Calculated properties

Calculations on TeSe₂O₆ (P2₁/c) with r²SCAN+rVV10 yield a magnetic moment of 0.0 Bohr magnetons per atom.